Formula	System	Theory	Remark	Harmonic O-H stretching frequency [cm^-1]	Oxygen–hydrogen bond length [angstrom]	net charge on H by Bader partitioning [e]
amorphous InGaZnO$_4$ containing an H_i defect	charge state +1, H forms a hydroxyl on an O with two In neighbours (2.05, 2.12 Å), nearest other O 1.76 Å from H	DFT (r2SCAN)	a learned potential made the glass; this method's wavenumbers just missed their lab check	3417	0.978	0.61